{"compound": "FeInO3", "space_group": "R32", "method": "MACE-MPA-0 (machine-learned potential)", "remark": "not the ground state", "bulk modulus [GPa]": 168}
{"compound": "BaLaAlO4", "space_group": "I4mm", "method": "SevenNet-0 (machine-learned potential)", "elastic constant C44 [GPa]": 57.69, "Poisson's ratio (Hill average)": 0.293, "longitudinal speed of sound in a polycrystal [km/s]": 5.631, "transverse speed of sound in a polycrystal [km/s]": 3.045, "elastic Debye temperature [K]": 420.5}